Simulation summary

| Compound | System | Theory | Remark | Result |
|---|---|---|---|---|
| the reaction MoBr4* → MoBr3* + Br* on Mo(110) precovered with 5.3 Br per nm² | 1.12 nm² cell | harmonic transition-state theory on r2SCAN+rVV10//rev-vdW-DF2 | the same calculation in rev-vdW-DF2 missed its lab check on clean surfaces' barriers; the barrier may be too high, as the path starts above the reactants' lowest state; no saddle, and the path may rise further | log10 of the reactive sticking probability at 300 °C, assuming no blocking by the layer 0.0 |
| the reaction SiH4* → SiH3* + H* on Ru(0001) precovered with 11.8 Si per nm² | 1.02 nm² cell | harmonic transition-state theory on r2SCAN+rVV10//rev-vdW-DF2 | the same calculation in rev-vdW-DF2 missed its lab check on clean surfaces' barriers; the layer has a lower arrangement that the search missed | log₁₀ of the surface reaction probability per collision from the gas phase at 300 °C -1.2 |
| the reaction MoO2I2* → MoO2I* + I* on Si-terminated tetragonal MoSi2(112) | - | harmonic transition-state theory on optB88-vdW//rev-vdW-DF2 | the same calculation in rev-vdW-DF2 missed its lab check on barriers; the barrier may be too low, as DFT didn't follow the whole path | log₁₀ of the surface reaction probability per collision from the gas phase at 300 °C 0.0 |
| reaction AlH3(N(CH3)3)* → AlH2(N(CH3)3)* + H* on Al/Sc-terminated Al3Sc(111) precovered with 16.4 Al per nm² | cell cross-section 1.16 nm^2 | harmonic transition-state theory on RPBE//rev-vdW-DF2 | the barrier may be too high, as the path starts above the reactants' lowest state; the surface itself rearranges; may be too fast, as any rise to the separated fragments isn't counted | log₁₀ of the surface reaction probability per collision from the gas phase at 300 °C -5.5 |